Simulation summary

compound & case & theory & remark & initial-state O 1s binding-energy shift (relative to its element's mean in the defect-free film) [eV] & initial-state O 1s binding-energy shift (relative to the same atom without the defect) [eV] \\
\hline
amorphous InGaZnO4 & O atom (bonded to 2 In and 2 Zn; 3.26 Å from the defect) at an O vacancy holding one H (charge -1; as H on metal; the missing O was bonded to 3 In and 1 Zn; nearest metals Zn at 1.5 Å, Zn at 1.7 Å, Zn at 1.8 Å, Zn at 2.4 Å and Zn at 3.2 Å) & r²SCAN & not checked against measurements; a learned potential made the glass; metals trap two of the electrons, and in HSE06 such forms are almost never as stable as charge +1; includes a lasting rearrangement of the glass; without the cell's charged background, about 0.2 eV higher per unit of positive charge; with the core hole its sign may differ & -0.32 & -0.23 \\